Relaxed structures from a DFT study of N on O's site in a stack of amorphous HfO2 between TiN(001) electrodes

They can include metastable forms and reference structures, such as a clean host or a free molecule. Learned potentials proposed many of the starting structures, and made any amorphous part.

A periodic cell (Hf53N66O105Ti65), relaxed in HSE06:
289
Lattice="10.79 0 0 0 10.79 0 -0.3902 -0.1193 27.2244" pbc="T T T"
N 10.295 4.472 0.012
N 5.314 7.792 0.021
N 9.408 8.665 0.005
N 0.326 0.316 0.076
Ti 2.391 0.702 0.059
N 4.484 1.162 0.091
Ti 6.55 1.698 0.081
N 8.622 1.998 0.099
Ti 10.691 2.28 0.123
Ti 8.133 4.088 0.075
Ti 1.658 4.919 0.094
Ti 5.663 5.719 0.069
N 7.784 6.164 0.096
Ti 9.866 6.608 0.083
N 1.15 6.946 0.062
Ti 3.225 7.368 0.06
Ti 7.355 8.124 0.076
Ti 0.706 9.069 0.124
Ti 4.896 9.888 0.101
Ti 9.078 10.755 0.135
Ti 2.852 9.449 2.034
N 2.401 0.747 2.136
N 10.706 2.406 2.129
Ti 1.992 2.815 2.099
N 4.062 3.244 2.093
Ti 6.152 3.602 2.066
N 8.207 4.069 2.138
Ti 10.281 4.499 2.102
N 1.578 4.875 2.105
Ti 3.622 5.334 2.096
N 5.726 5.723 2.103
N 3.239 7.369 2.12
N 7.378 8.216 2.124
Ti 9.452 8.589 2.059
Ti 6.908 10.349 2.061
Ti 0.336 0.355 2.191
Ti 4.486 1.127 2.157
N 6.558 1.582 2.158
Ti 8.648 2.016 2.165
Ti 7.825 6.125 2.177
N 9.871 6.553 2.156
Ti 1.143 6.921 2.166
Ti 5.333 7.834 2.166
N 0.755 9.043 2.159
N 4.88 9.873 2.154
N 9.05 10.718 2.151
Ti 1.624 4.882 4.146
N 4.484 1.155 4.235
Ti 10.713 2.367 4.188
N 2.003 2.817 4.218
Ti 4.084 3.27 4.237
N 6.144 3.643 4.216
Ti 8.185 4.051 4.242
N 10.299 4.482 4.224
N 3.647 5.307 4.213
Ti 5.686 5.741 4.2
N 7.807 6.143 4.228
N 1.167 6.975 4.222
Ti 3.254 7.391 4.238
N 5.323 7.798 4.203
N 9.469 8.628 4.241
Ti 0.753 9.088 4.208
N 2.833 9.459 4.23
Ti 4.889 9.827 4.233
N 6.974 10.286 4.226
N 0.348 0.328 4.262
Ti 2.399 0.723 4.271
Ti 6.581 1.53 4.286
N 8.635 1.985 4.251
Ti 9.884 6.59 4.293
Ti 7.383 8.253 4.274
Ti 9.083 10.687 4.298
Ti 0.333 0.337 6.334
N 2.41 0.774 6.336
Ti 4.508 1.191 6.341
N 6.575 1.575 6.33
Ti 2.01 2.816 6.323
N 4.07 3.222 6.312
Ti 6.118 3.618 6.319
N 8.229 4.056 6.33
Ti 10.342 4.52 6.312
Ti 3.651 5.247 6.33
N 5.732 5.719 6.299
Ti 7.856 6.095 6.318
N 9.895 6.539 6.347
Ti 1.129 6.953 6.269
N 3.25 7.379 6.301
Ti 5.355 7.808 6.254
N 7.426 8.206 6.338
N 0.756 9.05 6.323
N 4.916 9.875 6.336
Ti 8.606 2.028 6.352
N -0.079 2.404 6.365
N 1.595 4.891 6.354
Ti 9.521 8.579 6.387
Ti 2.814 9.499 6.423
Ti 6.987 10.303 6.383
N 9.059 10.705 6.369
Ti 3.283 7.33 8.24
Ti 5.713 5.755 8.344
Ti 2.371 0.767 8.368
Ti 6.574 1.49 8.355
N 1.986 2.853 8.411
Ti 4.07 3.346 8.36
N 6.154 3.641 8.351
Ti 8.178 3.987 8.361
N 10.328 4.478 8.403
Ti 9.982 6.529 8.385
N 1.194 6.985 8.364
N 5.334 7.803 8.37
Ti 7.37 8.255 8.357
Ti 0.81 9.02 8.373
Ti 4.936 9.785 8.37
Ti 9.107 10.693 8.41
N 0.377 0.342 8.495
N 4.475 1.184 8.517
Ti -0.038 2.493 8.46
N 3.661 5.348 8.498
N 7.818 6.11 8.453
N 9.536 8.627 8.538
N 2.88 9.41 8.529
N 6.984 10.241 8.542
N 8.608 1.97 8.562
Ti 1.575 4.899 8.558
O 5.74 5.759 10.348
O 10.52 2.298 10.417
O 7.652 8.153 10.429
O 2.506 0.611 10.544
O 6.574 1.321 10.53
O 4.103 3.349 10.522
O 8.166 4.011 10.485
O 1.737 5.259 10.522
O 9.81 6.5 10.511
O 0.818 9.256 10.462
Hf 7.713 5.977 10.6
O 4.855 10.049 10.568
O 9.072 10.696 10.572
Hf 4.499 1.445 10.742
Hf 2.913 9.269 10.659
Hf 8.502 2.095 10.914
Hf 3.827 5.344 10.94
O 3.485 7.429 11.143
Hf 9.74 8.541 11.064
Hf 0.465 0.59 11.154
Hf 6.826 9.888 11.244
Hf 0.529 5.588 12.141
O 7.675 6.201 12.636
O 10.534 7.498 12.639
O 5.839 8.55 12.569
O 8.42 9.092 12.581
O 9.534 1.688 12.691
O -0.069 10.039 12.666
O 4.419 1.301 12.781
O 1.368 1.4 12.757
O 2.608 9.372 12.787
O 7.116 0.328 12.856
O 1.59 4.076 12.928
N 4.3 5.555 12.922
O 9.844 4.437 12.973
O 6.636 3.392 13.058
Hf 4.121 7.557 13.325
O 1.741 6.637 13.572
Hf 7.37 7.839 13.811
Hf 9.074 0.004 13.861
Hf 2.832 0.592 13.861
Hf 0.389 2.92 13.914
Hf 7.958 4.6 13.862
Hf 0.946 8.604 13.89
Hf 4.916 3.943 14.013
Hf 6.026 0.636 14.553
O 5.681 7.296 14.748
O 4.423 10.164 14.69
O 2.164 2.111 15.019
O 7.549 9.504 15.003
O 7.859 1.26 15.101
O 10.176 9.352 15.067
O 4.872 2.169 15.188
O 6.26 4.749 15.194
O 3.038 7.822 15.171
O 1.865 10.125 15.23
O 10.429 1.231 15.263
O 8.259 6.423 15.278
O 8.969 3.768 15.375
O 0.598 4.533 15.433
Hf 2.086 5.914 15.527
O 3.539 4.483 15.599
O 0.376 6.945 16.243
Hf 9.793 5.333 16.525
Hf 6.278 6.335 16.493
Hf 3.792 9.4 16.472
Hf 8.937 2.149 16.594
Hf 3.36 2.616 16.583
Hf 0.338 10.421 16.577
O 6.003 10.655 16.683
Hf 7.711 9.633 17.042
O 4.886 7.807 17.131
O 3.442 0.659 17.235
O 9.213 0.212 17.282
O 7.258 2.367 17.584
O 10.139 3.496 17.656
O 7.733 5.245 17.677
O 2.355 6.299 17.652
O 1.963 9.235 17.703
O 5.132 5.376 17.947
O 7.272 7.788 17.877
O 0.968 1.001 17.999
O 4.833 2.704 18.033
O 2.249 3.565 18.033
O 10.18 9.007 18.011
Hf 0.824 7.518 18.299
O 10.08 6.175 18.433
Hf 5.742 0.89 18.568
O 4.426 9.763 18.58
Hf 6.419 3.856 18.668
O 7.391 10.464 18.873
Hf 3.32 5.118 18.97
Hf 2.596 0.015 19.053
Hf 0.617 2.751 19.099
Hf 5.311 7.989 19.139
Hf 8.333 6.478 19.447
Hf 9.495 10.285 19.557
O 9.641 1.531 19.654
O 6.749 2.145 19.995
O 3.814 6.948 20.041
O 4.393 0.972 20.184
O 7.709 4.5 20.18
O 6.43 6.598 20.189
O 8.591 8.49 20.197
O 0.626 10.132 20.168
O 4.73 4.194 20.287
O 1.178 6.991 20.309
O 1.922 1.605 20.391
O 2.119 4.318 20.487
O 10.357 3.708 20.576
O 5.895 9.22 20.687
Hf 8.49 2.729 20.802
O 2.982 9.609 20.79
O 9.363 6.245 21.232
Hf 3.399 2.841 21.511
Hf 0.433 5.313 21.478
Hf 5.674 5.392 21.73
Hf 2.701 7.621 21.77
Hf 4.667 10.398 21.8
O 8.992 10.633 21.802
Hf 1.472 -0.011 21.868
Hf 7.61 9.063 21.874
O 3.265 0.947 22.545
O 8.382 2.376 22.736
O 4.116 6.2 22.724
O 6.606 7.249 22.734
O 4.9 3.553 22.764
O 1.665 6.208 22.828
O 4.166 8.684 22.847
O 1.631 9.107 22.945
O 2.193 3.515 23.009
O 7.052 4.784 23.017
O 6.374 10.364 22.981
O 0.494 1.205 23.083
O 10.06 4.806 23.142
Hf 8.527 6.18 23.08
O 8.955 8.193 23.122
Hf 9.385 1.011 23.582
Hf 2.94 5.222 24.309
Hf 5.14 7.57 24.325
Hf 5.92 3.62 24.63
Hf 1.691 2.39 24.716
O 5.106 5.571 25.022
O 3.052 7.248 25.036
Hf 2.314 9.273 24.967
O 8.542 10.529 24.959
O 6.118 1.637 25.098
O 10.327 2.321 25.089
Hf 9.846 4.336 25.136
O 9.247 6.399 25.078
Hf 9.197 8.48 25.126
Hf 6.374 10.463 25.096
O 2.123 0.509 25.193
O 3.591 3.32 25.15
O 1.184 4.569 25.196
O 6.919 8.299 25.175
O 4.529 9.546 25.176
O 7.852 3.927 25.271
O 0.33 8.946 25.258
N 1.611 2.638 27.092
N 5.722 3.582 27.067
N 2.429 9.309 27.139
Ti 3.701 3.111 27.22
N 3.239 5.197 27.202
N 6.575 10.222 27.209

A periodic cell (Hf53N66O105Ti65), relaxed in HSE06:
289
Lattice="10.79 0 0 0 10.79 0 -0.3902 -0.1193 27.2244" pbc="T T T"
Ti 4.09 3.245 0.002
N 10.296 4.466 0.011
N 5.317 7.792 0.026
N 9.407 8.661 0.01
N 0.332 0.314 0.076
Ti 2.39 0.722 0.056
N 4.484 1.157 0.099
Ti 6.555 1.686 0.076
N 8.619 1.996 0.098
Ti 10.695 2.274 0.126
Ti 8.131 4.09 0.079
Ti 1.662 4.905 0.086
Ti 5.661 5.718 0.065
N 7.785 6.16 0.094
Ti 9.879 6.601 0.078
N 1.148 6.942 0.06
Ti 3.235 7.35 0.072
Ti 7.35 8.118 0.085
Ti 0.704 9.083 0.125
Ti 4.907 9.889 0.095
Ti 9.073 10.756 0.132
Ti 2.844 9.445 2.04
N 2.398 0.742 2.135
N 10.703 2.406 2.124
Ti 1.99 2.811 2.106
N 4.056 3.243 2.092
Ti 6.141 3.601 2.08
N 8.204 4.068 2.127
Ti 10.287 4.514 2.094
N 1.576 4.878 2.116
Ti 3.609 5.345 2.072
N 5.719 5.723 2.105
N 3.233 7.373 2.127
N 7.375 8.216 2.123
Ti 9.462 8.581 2.059
Ti 6.903 10.353 2.055
N 9.047 10.716 2.15
Ti 0.333 0.344 2.191
Ti 4.485 1.121 2.154
N 6.552 1.583 2.156
Ti 8.643 2.027 2.17
Ti 7.821 6.117 2.182
N 9.868 6.554 2.156
Ti 1.141 6.927 2.165
Ti 5.322 7.83 2.173
N 0.754 9.04 2.164
N 4.876 9.868 2.155
N 4.472 1.158 4.235
N 8.623 1.981 4.239
Ti 10.704 2.362 4.172
N 1.995 2.815 4.227
Ti 4.071 3.277 4.199
N 6.133 3.646 4.217
Ti 8.185 4.055 4.217
N 10.288 4.479 4.217
Ti 1.624 4.873 4.173
N 3.638 5.305 4.218
Ti 5.664 5.744 4.216
N 7.798 6.146 4.228
N 1.161 6.974 4.224
Ti 3.244 7.382 4.23
N 5.313 7.8 4.207
N 9.459 8.628 4.242
Ti 0.743 9.097 4.213
N 2.823 9.463 4.235
Ti 4.877 9.825 4.247
N 6.962 10.285 4.228
N 0.338 0.331 4.262
Ti 2.387 0.734 4.286
Ti 6.566 1.526 4.288
Ti 9.885 6.589 4.29
Ti 7.374 8.252 4.259
Ti 9.069 10.69 4.291
Ti 0.307 0.341 6.338
N 2.388 0.771 6.348
N 6.56 1.576 6.331
Ti 8.589 2.026 6.314
Ti 1.982 2.8 6.326
N 4.053 3.228 6.306
Ti 6.113 3.612 6.31
N 8.213 4.055 6.327
Ti 10.329 4.518 6.312
N 1.572 4.889 6.346
N 5.726 5.723 6.292
Ti 7.849 6.104 6.302
N 9.881 6.538 6.345
Ti 1.105 6.965 6.273
N 3.234 7.38 6.309
Ti 5.344 7.816 6.254
N 7.409 8.211 6.338
N 0.737 9.056 6.33
N 4.899 9.88 6.342
Ti 4.488 1.203 6.359
N 10.693 2.402 6.365
Ti 3.634 5.248 6.386
Ti 9.5 8.574 6.386
Ti 2.797 9.501 6.427
Ti 6.973 10.311 6.384
N 9.038 10.705 6.375
N 6.137 3.642 8.334
Ti 5.702 5.765 8.328
Ti 3.26 7.354 8.255
Ti 2.31 0.793 8.38
Ti 6.584 1.507 8.358
N 1.959 2.847 8.408
Ti 4.071 3.353 8.371
Ti 8.205 3.98 8.368
N 10.297 4.471 8.393
N 7.81 6.119 8.439
Ti 9.961 6.533 8.383
N 1.171 6.987 8.38
N 5.32 7.815 8.375
Ti 7.358 8.266 8.365
Ti 0.775 9.02 8.382
Ti 4.907 9.786 8.37
Ti 9.079 10.715 8.43
N 0.335 0.345 8.504
N 4.447 1.195 8.518
N 8.592 1.97 8.484
Ti 10.665 2.466 8.52
Ti 1.55 4.875 8.477
N 3.641 5.36 8.525
N 9.505 8.626 8.526
N 2.843 9.43 8.525
N 6.957 10.247 8.543
O 8.205 4.061 10.374
O 5.742 5.761 10.354
O 7.63 8.151 10.433
O 10.408 2.3 10.457
O 4.095 3.375 10.518
O 1.688 5.162 10.543
O 9.81 6.508 10.51
O 0.76 9.266 10.495
O 2.441 0.624 10.579
O 6.542 1.307 10.552
Hf 7.702 5.991 10.598
O 4.809 10.084 10.6
O 9.012 10.646 10.632
Hf 4.445 1.451 10.693
Hf 3.778 5.367 10.743
Hf 2.848 9.3 10.653
O 3.458 7.426 11.057
Hf 9.72 8.51 11.113
Hf 0.314 0.608 11.249
Hf 8.33 2.22 11.193
Hf 6.788 9.897 11.256
Hf 0.565 5.585 12.146
O 5.745 8.494 12.51
O 7.657 6.135 12.648
O 8.342 9.027 12.607
O 9.583 1.505 12.711
O 4.156 1.701 12.749
O 7.275 3.081 12.671
O 10.462 7.409 12.704
O 1.312 1.423 12.81
O 4.287 5.488 12.797
O 2.721 9.369 12.774
O -0.091 9.926 12.78
O 6.961 0.256 12.955
O 10.018 4.329 13.002
Hf 3.997 7.567 13.241
O 1.901 6.787 13.293
N 1.929 4.293 13.386
Hf 2.829 0.486 13.774
Hf 3.916 3.671 13.793
Hf 7.795 4.492 13.845
Hf 7.214 7.784 13.806
Hf 8.976 10.662 13.801
Hf 0.468 2.935 14.022
Hf 0.807 8.458 14.095
O 5.486 7.237 14.676
Hf 6.129 0.658 14.829
O 4.429 10.248 14.765
O 2.487 2.184 14.882
O 6.145 4.691 14.943
O 7.427 9.41 15.017
O 8.066 1.209 15.119
O 2.905 7.799 15.13
O 5.028 2.275 15.176
Hf 1.959 5.734 15.167
O 1.768 10.104 15.161
O 8.095 6.502 15.345
O 9.975 9.543 15.289
O 8.866 3.882 15.425
O -0.078 1.527 15.506
O 0.245 6.977 15.538
O 0.527 4.437 15.627
O 3.517 4.511 15.608
Hf 6.138 6.144 16.338
Hf 9.736 5.479 16.428
Hf 3.673 9.302 16.427
Hf 3.545 2.556 16.646
Hf 0.419 10.626 16.635
Hf 9.024 2.268 16.653
O 6.298 -0.044 16.773
Hf 8.041 9.577 16.975
O 3.233 0.609 17.077
O 4.767 7.697 17.122
O 9.334 0.388 17.387
O 7.368 2.393 17.706
O 7.625 5.261 17.696
O 2.005 6.305 17.685
O 1.965 9.244 17.729
O 10.138 3.588 17.777
O 5.006 5.149 17.817
O 7.239 7.865 17.885
O 2.372 3.502 18.042
O 10.154 9.083 17.984
O 4.95 2.45 18.061
O 0.99 1.034 18.178
O 10.014 6.424 18.251
O 4.491 9.845 18.454
Hf 0.819 7.68 18.553
Hf 5.991 0.787 18.705
Hf 6.375 3.824 18.703
Hf 3.233 5.218 18.88
O 7.616 10.388 18.89
Hf 5.365 8.07 19.048
Hf 2.682 0.072 19.062
Hf 0.665 2.842 19.151
Hf 8.285 6.506 19.407
Hf 9.564 10.356 19.602
O 9.74 1.569 19.837
O 3.777 7.023 19.934
O 6.822 2.098 20.106
O 6.371 6.632 20.12
O 4.439 0.967 20.195
O 4.678 4.203 20.245
O 7.603 4.529 20.24
O 8.675 8.459 20.212
O 0.729 10.02 20.155
O 1.968 1.615 20.446
O 2.053 4.358 20.411
O 1.137 7.067 20.433
O 10.344 3.794 20.597
O 5.963 9.335 20.608
O 3.07 9.62 20.779
Hf 8.532 2.795 20.878
O 9.346 6.218 21.212
Hf 3.428 2.849 21.481
Hf 0.445 5.344 21.525
Hf 5.734 5.351 21.681
Hf 2.793 7.627 21.776
Hf 7.661 9.051 21.845
Hf 4.726 10.425 21.813
O 9.071 10.595 21.83
Hf 1.534 -0.021 21.862
O 3.316 0.951 22.563
O 4.96 3.515 22.721
O 4.173 6.173 22.685
O 6.659 7.232 22.673
O 8.438 2.36 22.788
O 1.727 6.223 22.847
O 4.28 8.658 22.793
O 2.225 3.537 22.973
O 7.079 4.771 23.026
O 1.736 9.113 22.954
O 6.439 10.355 22.981
O 0.553 1.188 23.092
Hf 8.541 6.187 23.076
O 8.985 8.189 23.129
O 10.082 4.817 23.155
Hf 9.44 0.972 23.597
Hf 2.957 5.235 24.312
Hf 5.176 7.557 24.301
Hf 5.932 3.609 24.61
Hf 1.719 2.392 24.684
O 5.125 5.562 25.009
O 3.092 7.258 25.014
Hf 2.329 9.274 25
O 8.565 10.522 24.982
O 6.119 1.629 25.099
O 10.356 2.31 25.087
O 3.613 3.314 25.13
Hf 9.849 4.32 25.14
O 9.256 6.388 25.085
Hf 9.209 8.467 25.135
Hf 6.393 10.457 25.088
O 2.137 0.516 25.212
O 1.201 4.551 25.181
O 6.933 8.283 25.161
O 0.34 8.95 25.25
O 4.543 9.542 25.156
O 7.857 3.915 25.28
N 1.617 2.642 27.096
N 5.726 3.576 27.078
N 3.244 5.193 27.177
N 2.435 9.313 27.156
N 6.576 10.218 27.204

A periodic cell (Hf53N66O105Ti65), relaxed in HSE06:
289
Lattice="10.79 0 0 0 10.79 0 -0.3902 -0.1193 27.2244" pbc="T T T"
Ti 4.069 3.196 0.003
N 1.131 6.895 0.047
N 5.303 7.746 0.001
N 9.391 8.611 0.016
N 0.315 0.273 0.08
Ti 2.372 0.691 0.055
N 4.465 1.113 0.088
Ti 6.529 1.645 0.08
N 8.607 1.957 0.085
Ti 10.672 2.246 0.108
Ti 8.138 4.029 0.065
Ti 1.631 4.859 0.07
Ti 5.659 5.676 0.056
N 7.769 6.112 0.088
Ti 9.859 6.544 0.085
Ti 3.222 7.296 0.077
Ti 7.323 8.073 0.082
Ti 0.697 9.029 0.121
Ti 4.895 9.847 0.097
Ti 9.053 10.721 0.135
Ti 2.807 9.394 2.046
Ti 6.895 10.297 2.049
N 2.376 0.691 2.124
N 10.683 2.353 2.118
Ti 1.975 2.756 2.103
N 4.04 3.193 2.082
Ti 6.121 3.551 2.063
N 8.181 4.02 2.132
Ti 10.265 4.457 2.072
N 1.56 4.83 2.108
Ti 3.596 5.289 2.077
N 5.694 5.674 2.099
N 3.21 7.323 2.119
N 7.356 8.165 2.12
Ti 9.441 8.533 2.059
N 4.855 9.817 2.146
N 9.026 10.664 2.149
Ti 0.316 0.288 2.18
Ti 4.461 1.073 2.159
N 6.533 1.528 2.155
Ti 8.617 1.976 2.164
Ti 7.795 6.064 2.176
N 9.848 6.501 2.152
Ti 1.121 6.889 2.154
Ti 5.296 7.782 2.157
N 0.726 8.991 2.163
N 0.305 0.274 4.24
N 4.452 1.1 4.23
N 8.596 1.931 4.228
Ti 10.65 2.323 4.191
N 1.965 2.759 4.198
Ti 4.064 3.228 4.198
N 6.109 3.589 4.206
Ti 8.15 3.996 4.244
N 10.259 4.423 4.216
Ti 1.596 4.814 4.192
N 3.618 5.25 4.189
Ti 5.639 5.682 4.208
N 7.769 6.087 4.235
N 1.132 6.912 4.212
Ti 3.203 7.305 4.215
N 5.287 7.742 4.214
N 9.432 8.567 4.228
Ti 0.696 9.021 4.229
N 2.796 9.404 4.225
Ti 4.866 9.778 4.233
N 6.933 10.228 4.223
Ti 2.364 0.686 4.27
Ti 6.561 1.477 4.27
Ti 9.866 6.502 4.275
Ti 7.371 8.202 4.263
Ti 9.018 10.638 4.263
Ti 0.325 0.267 6.307
N 2.366 0.685 6.327
Ti 4.418 1.099 6.317
N 6.517 1.513 6.327
Ti 8.579 1.958 6.298
N 10.668 2.341 6.321
Ti 1.961 2.718 6.274
N 4.031 3.174 6.3
Ti 6.112 3.572 6.308
N 8.177 3.993 6.334
Ti 10.258 4.465 6.346
N 1.54 4.831 6.299
Ti 3.603 5.232 6.319
N 5.686 5.66 6.305
Ti 7.792 6.051 6.318
N 9.844 6.496 6.328
Ti 1.083 6.921 6.264
N 3.2 7.319 6.311
Ti 5.303 7.75 6.271
N 7.36 8.149 6.326
N 0.708 8.987 6.324
N 4.871 9.808 6.331
Ti 9.433 8.509 6.362
Ti 2.813 9.423 6.392
Ti 6.907 10.229 6.395
N 9.011 10.638 6.353
Ti 2.295 0.751 8.341
N 1.953 2.762 8.324
Ti 8.106 3.902 8.346
Ti 7.378 8.209 8.35
Ti 6.565 1.454 8.356
N 8.58 1.924 8.445
Ti 10.626 2.349 8.386
Ti 4.059 3.268 8.358
N 6.111 3.565 8.367
Ti 1.623 4.82 8.366
Ti 5.568 5.667 8.357
Ti 9.929 6.498 8.355
N 1.116 6.913 8.358
Ti 3.19 7.223 8.354
N 5.279 7.742 8.369
Ti 0.69 8.968 8.359
Ti 4.879 9.721 8.38
Ti 9.029 10.669 8.441
N 0.305 0.298 8.5
N 4.402 1.116 8.499
N 10.26 4.424 8.489
N 3.602 5.239 8.486
N 7.726 6.045 8.481
N 9.458 8.541 8.484
N 2.791 9.353 8.49
N 6.926 10.183 8.585
O -0.09 2.453 10.365
O 4.05 3.275 10.426
O 1.603 4.91 10.421
O 5.561 5.599 10.436
O 2.349 0.527 10.522
O 6.398 1.323 10.499
O 9.694 6.442 10.521
O 3.2 7.211 10.547
O 7.587 8.113 10.478
O 0.725 9.137 10.506
O 4.774 9.974 10.518
O 9.107 10.488 10.465
O 8.261 4.047 10.629
Hf 7.46 6.016 10.62
Hf 2.813 9.136 10.639
Hf 4.246 1.346 10.74
Hf 10.494 4.475 10.772
Hf 0.21 0.626 11.143
Hf 3.53 5.202 11.12
Hf 9.683 8.486 11.166
Hf 6.779 9.928 11.166
Hf 7.678 2.325 11.665
O 9.353 1.531 12.381
O 8.341 9.39 12.51
O 5.919 8.669 12.62
O 1.301 1.523 12.693
O 10.448 4.163 12.718
O 7.554 6.207 12.667
O 2.951 9.334 12.672
O 6.993 0.607 12.779
O 4.312 1.14 12.769
O -0.021 10.024 12.798
N 2.889 4.06 12.858
O 6.666 3.474 12.959
O 4.503 6.046 13.006
O 9.853 7.56 13.037
Hf 2.649 0.385 13.701
Hf 1.236 3.354 13.718
Hf 4.244 7.943 13.668
O 1.988 7.113 13.819
Hf 7.606 7.961 13.764
Hf 9.048 0.172 13.88
Hf 4.608 4.139 13.961
Hf 7.8 4.794 14.079
Hf 0.455 8.387 14.167
Hf 5.974 0.688 14.56
O 4.381 10.159 14.731
O 7.446 9.787 14.831
O 5.971 7.618 14.946
O 7.853 1.486 15.029
O 2.326 2.002 14.986
O 5.017 2.381 15.116
O 1.653 9.928 15.077
O 10.438 1.26 15.222
O 6.2 4.969 15.169
O 9.059 3.982 15.34
O 0.79 4.714 15.348
O 8.389 6.477 15.254
O 9.797 9.488 15.36
O 3.519 4.555 15.609
Hf 2.222 6.181 15.608
O 3.543 7.776 15.621
O 0.405 7.186 15.984
Hf 9.969 5.474 16.448
Hf 9.043 2.305 16.489
Hf 0.417 10.648 16.529
Hf 3.524 2.578 16.552
Hf 6.377 6.511 16.621
Hf 4.091 9.493 16.646
O 6.07 10.705 16.686
Hf 7.997 9.716 16.851
O 3.277 0.632 17.087
O 9.344 0.457 17.357
O 7.435 2.485 17.619
O 10.298 3.609 17.586
O 5.151 7.931 17.576
O 7.74 7.868 17.554
O 7.739 5.315 17.738
O 5.086 5.271 17.831
O 2.192 6.361 17.756
O 2.224 9.217 17.851
O 4.968 2.514 18.012
O 2.407 3.526 18.013
O 10.345 9.205 17.972
O 0.996 1.062 18.087
O 10.153 6.387 18.348
Hf 0.888 7.754 18.545
Hf 6.432 3.888 18.636
O 4.574 10.086 18.645
Hf 5.996 0.877 18.712
O 7.607 10.447 18.775
Hf 3.331 5.139 18.922
Hf 2.654 0.109 19.059
Hf 0.688 2.87 19.115
Hf 8.355 6.632 19.369
Hf 5.038 8.243 19.521
Hf 9.598 10.432 19.493
O 9.775 1.641 19.829
O 6.9 2.193 20.031
O 6.395 6.844 20.024
O 8.727 8.577 20.148
O 0.777 10.082 20.146
O 4.719 4.209 20.24
O 3.711 6.883 20.152
O 7.527 4.646 20.275
O 4.528 1.134 20.383
O 1.972 1.633 20.426
O 10.299 3.928 20.426
O 2.045 4.335 20.402
O 1.135 7.146 20.473
O 6.06 9.52 20.696
O 3.2 9.589 20.745
Hf 8.554 2.899 20.862
O 9.337 6.307 21.201
Hf 3.481 2.835 21.473
Hf 0.422 5.398 21.466
Hf 5.775 5.388 21.659
Hf 7.749 9.114 21.847
O 9.117 10.633 21.826
Hf 1.541 0.001 21.875
Hf 2.74 7.601 21.901
Hf 4.759 10.504 21.932
O 3.271 0.947 22.622
O 6.678 7.231 22.617
O 8.441 2.379 22.745
O 4.982 3.528 22.714
O 4.188 6.154 22.743
O 4.331 8.642 22.764
O 1.696 6.163 22.863
O 2.258 3.501 22.984
O 7.075 4.789 23.031
O 1.747 9.134 22.96
O 6.502 10.385 23.024
O 0.533 1.189 23.073
O 10.054 4.797 23.088
Hf 8.536 6.205 23.067
O 9.011 8.204 23.135
Hf 9.415 0.986 23.593
Hf 2.975 5.177 24.319
Hf 5.165 7.529 24.31
Hf 5.936 3.585 24.618
Hf 1.716 2.364 24.667
O 5.124 5.528 25.037
O 3.084 7.236 24.983
Hf 2.319 9.253 25.041
O 8.575 10.505 24.988
O 6.106 1.599 25.09
O 10.346 2.291 25.069
O 3.611 3.273 25.134
Hf 9.846 4.308 25.111
O 9.25 6.366 25.064
O 6.934 8.247 25.149
Hf 9.204 8.452 25.149
O 4.54 9.519 25.139
Hf 6.405 10.428 25.117
O 2.108 0.486 25.214
O 1.192 4.511 25.167
O 0.338 8.905 25.245
O 7.858 3.869 25.262
N 1.595 2.604 27.096
N 5.719 3.535 27.074
N 9.887 4.303 27.213
N 3.226 5.147 27.176
N 2.425 9.274 27.17
N 6.561 10.169 27.216
